Calculated properties

ilmenite-type NaNbO3 (space group R-3) by DD-RSH-CAM with spin-orbit coupling => computed excess of the least direct gap over the band gap by DD-RSH-CAM 0.00 eV
Ba3Si2As4 (space group C2/c) by an optimally tuned hybrid with spin-orbit coupling => computed band gap 1.54 eV
IrMoTi2 (space group Fm-3m, #225), (210) surface plane by r2SCAN => surface energy 2.89 J/m2
Y3Ru2Ga9 (space group Immm), (011) surface by r2SCAN => surface energy 1.32 J/m2
LiTl4F5 (space group P-1) by r2SCAN+rVV10 => shear modulus 6 GPa, Young's modulus 16 GPa
Ni2Sn2U (space group I4/mmm, #139) by r2SCAN => largest atomic moment 2.69 μB, magnetisation 0.00 T, size of the spin polarisation at Fermi level 0.00 %, lead of parallel spins over the best other order -207 meV per magnetic atom
CsO8Pt4 (space group R-3m, #166) by HSE06 => energy of formation -0.58 eV/atom
AlNO2Zn2 (space group Cmc21, #36) by r2SCAN => lattice thermal conductivity along a at 300 K by the Boltzmann equation in r2SCAN 23.57 W/(m K), lattice thermal conductivity along b at 300 K by the Boltzmann equation in r2SCAN 26.60 W/(m K), lattice thermal conductivity along c at 300 K by the Boltzmann equation in r2SCAN 26.43 W/(m K), free path beyond which half of the heat is carried at 300 K by the Boltzmann equation in r2SCAN 233.9 nm, mean lattice thermal conductivity with one isotope of each element at 300 K by the Boltzmann equation in r2SCAN 26.85 W/(m K), share of the heat-carrying phonons' scattering that is by four-phonon collisions at 300 K by the Boltzmann equation in r2SCAN 6.0 %
Pr2Rh2Cu (space group Cmce) by r2SCAN => reflectance at 58.4 nm by TDDFT 7.8 %, reflectance at 30.4 nm by TDDFT 1.54 %, depth of absorption at 58.4 nm by TDDFT 7.8 nm, depth of absorption at 30.4 nm by TDDFT 17.1 nm
Al5As3S3 (space group Pmm2, #25) by Boltzmann equation in r2SCAN => share of the lattice thermal conductivity that is tunnelling between modes at 300 K by the Boltzmann equation in r2SCAN 0.34 %, ratio of the best direction's lattice thermal conductivity to the worst's at 300 K by the Boltzmann equation in r2SCAN 2.72, lattice thermal conductivity in its worst direction at 300 K by the Boltzmann equation in r2SCAN 12.53 W/(m K), mean width of the phonons, as a share of their frequency, at 300 K by the Boltzmann equation in r2SCAN 0.58 %, mean lattice thermal conductivity at 300 K by the Boltzmann equation in r2SCAN 21.99 W/(m K), mean lattice thermal conductivity in r2SCAN at 300 K in grains of 20 nm 4.04 W/(m K)
InLi2Ni (space group F-43m, #216), (111) surface plane, spin-unpolarized by r2SCAN+rVV10 => surface energy 0.93 J/m2
SSeSn2 (space group Pmn21, #31) by HSE06 => computed least direct gap 1.40 eV
Sc5Te3 (space group P63/mcm, #193), (10-11) surface plane by r2SCAN+rVV10 => work function 3.15 eV
chalcopyrite ZnSiAs2 (space group I-42d), temperature: 600, bands: hse06, carriers: holes, doping: 19 by strained cells' levels (r2SCAN, without spin-orbit coupling) => holes' deformation potential 1.7 eV
OSc3Zr (space group Cm, #8) by r2SCAN => energy of formation -1.26 eV/atom
Cs2O3Sn2 (space group Pnma, #62) by HSE06 => computed band gap 3.41 eV